First-principles data

compound; symmetry; case; theory; result
Hg2PbBi5; Cm; +0.8% biaxial strain in the (010) plane; PET-OMAD-S (machine-learned potential); average volume per atom 29.2 Å³/atom
VPt2SSe5; P3m1; -; rev-vdW-DF2+SOC; magnetic moment 0.15 μ_B/atom
Cd8S6TeSe; Pm; -; HSE06; calculated VBM–CBM gap 1.04 eV
Y3Ru2Pb; P4/mmm; -; HSE12s+SOC; D(E) averaged from about 0.2 eV below to about 0.2 eV above EF 0.471 states/eV per atom
FeIr4AgGa2; P4/mmm; -; PBEsol; magnetic moment 0.51 μ_B/atom
Na2InBiI6; R3; -; PET-OMat-S (machine-learned potential); formation enthalpy -0.91 eV/atom
Ca2VO3; Immm; -; MS1; largest on-site spin moment 2.532 Bohr magnetons
UMo6S8; R-3; +3% biaxial strain in the (10-10) plane, other dimensions held; SOGGA11; "D(E) averaged from about 0.4 eV below to about 0.4 eV above EF 0.540 states/eV per atom; spin polarization near the Fermi level 62.96 %; largest on-site spin moment 2.244 Bohr magnetons"